Computed values

crystal & space group & method & result \\
\hline
Zn6Ga5SbSe16 & P-4 & r2SCAN+rVV10 & magnetic moment 0.00 μB per atom \\
Ge2NbOF7 & Pc & HSE06 hybrid DFT & computed band gap 4.62 eV \\
CsPd2Ti4Te8 & R-3m & r2SCAN+rVV10 & density 6.16 g/cm³; energy above competing phases 57 meV/atom; cohesive energy 4.08 eV/atom; states at Fermi level 0.28 per eV per atom \\
Ti2NF2 MXene & - & r2SCAN meta-GGA & magnetic moment 0.00 μB per atom \\